BaSrGa2Sn2 in P4mm was studied in BEEF-vdW, where its formation energy from the elements equals -0.40 eV/atom.

Within SOGGA, tetragonal HfCu in P4/nmm, no. 129 (lattice parameters set to HfPd values) is found to have a density of states within about 0.2 eV of the Fermi energy of 0.550 states/eV per atom and an average Fermi velocity of 4.525 10⁵ m/s.

tetragonal B2PAs in P-4m2, no. 115 ((100) in-plane biaxial strain of -0.75%) was studied in TASK, where its computed minimum direct band gap equals 1.464 eV.

Ba2SrPbPt2O6 in Cm (+1.6% biaxial strain in the (010) plane) was studied in GGA-PBEsol, where its computed electronic band gap equals 0.43 eV.

Within PET-MAD-S 1.6 (machine-learned potential), tetragonal Ta4WTi in P4/mmm, no. 123 is found to have a formation energy from the elements of -0.01 eV/atom.

Within rVV10, orthorhombic MgGa2S4 in Cmcm, no. 63 (remark: doubtful: the gap is so narrow that the bands may be crossed or inverted) is found to have a computed electronic band gap of 0.05 eV.

trigonal ZnH2CdO2Cl2 in P3m1, no. 156 was studied in MACE-MPA-0+D3(BJ) (machine-learned potential), where its lowest ω_opt(Γ) (< 0 if imaginary) equals 32.28 1/cm.

Within GGA-PBEsol, monoclinic BaHfAs2O8 in C2/m, no. 12 (under 16 GPa pressure) is found to have a V/N of 12.3 Å³/atom.

Ag3BiS4 in I-42m was studied in DFT-LDA, where its formation energy from the elements equals -0.10 eV/atom.

orthorhombic Ba3Ti2O7 in Fmm2, no. 42 (uniaxially strained by -2.25% along [010], zero transverse strain) was studied in r²SCAN, where its average distance from each atom to its closest neighbor equals 2.105 Å, its shortest Ba nearest-neighbour distance equals 2.660 Å and its longest Ba–neighbour distance in the first coordination sphere equals 2.949 Å.

Within r²SCAN+SOC, hexagonal BaCu3B2 in P6/mmm, no. 191 is found to have a formation energy from the elements of 0.34 eV/atom.

SrInAlSe4 in P4/nbm was studied in r²SCAN, where its static dielectric constant equals 9.3.

trigonal Hf3S3SeTe2 in P31m, no. 157 (strained +2.25% in shear between [11-20] and [0001]) was studied in r²SCAN+D3(BJ), where its E_strained − E_unstrained equals 0.362 meV/atom and its tangential stress equals 0.193 GPa.

monoclinic CuAl2Se3I in Cm, no. 8 (under 2 GPa pressure) was studied in r²SCAN, where its lowest ω_opt(Γ) (< 0 if imaginary) equals 40.95 1/cm, its orientationally averaged electronic relative permittivity εr,∞ equals 5.918 and its polarization-averaged long-wavelength refractive index equals 2.433.

PtNi in R-3m (+1% biaxial strain in the (11-20) plane) was studied in r²SCAN+rVV10, where its net magnetic moment μ equals 0.56 μB per atom. Experiment gives unstrained PtNi (disordered, Fm-3m) a saturation moment per atom of 0.25 μB (disordered, vibrating sample magnetometer).

Within r²SCAN, tetragonal MgBeSi2P4 in I-4, no. 82 is found to have a computed minimum direct band gap of 1.575 eV.

tetragonal ScAu4 in I4/m, no. 87 was studied in SG4, where its density of states within about 0.4 eV of the Fermi energy equals 0.260 states/eV per atom and its ω_max(Γ) of the simulation cell equals 235.5 1/cm.

Within r²SCAN, rhombohedral LaHfN2 in R-3m, no. 166 is found to have a ρab (phonon-limited, 300 K) of 18.62 uOhm cm, a phonon-limited electrical resistivity ρc at 300 K of 31.58 uOhm cm, an electron-phonon mass enhancement parameter λ of 0.552 and a mean free path of electrons at 300 K of 6.728 nm.

tetragonal AgZnPO4 in I-4, no. 82 was studied in HSE, where its computed minimum direct band gap equals 4.337 eV.

Within PET-OMAD-S (machine-learned potential), trigonal BaCa2Sb2 in P-3m1, no. 164 (remark: without LO-TO splitting) is found to have a highest optical phonon frequency at Γ of 184 1/cm.

hexagonal BaPdSn in P6_3/mmc, no. 194 (lattice parameters set to BaCuSn values) was studied in LDA (VWN), where its density of states within about 0.2 eV of the Fermi energy equals 0.950 states/eV per atom.

Within r²SCAN, monoclinic NbTiWSi6 in P2, no. 3 is found to have a V/N of 13.9 Å³/atom.

trigonal KTlS in P3m1, no. 156 was studied in N12 (remark: without LO-TO splitting), where its highest optical phonon frequency at Γ equals 207 1/cm.

monoclinic ScSbO4 in P2_1/c, no. 14 was studied in PET-MAD-S 1.6+D3(BJ) (machine-learned potential), where its compression modulus equals 191 GPa.